DFT results

## sublimation Sn3(Me)6S3(s) → Sn3(Me)6S3(g), crystalline molecular solid of P43212 symmetry, 4 formula units per primitive unit cell
r2SCAN-D4//rev-vdW-DF2 results
remark: the same calculation in rev-vdW-DF2 missed its lab check on differences between like compounds
sublimation enthalpy at 298 K: 103.2 kJ/mol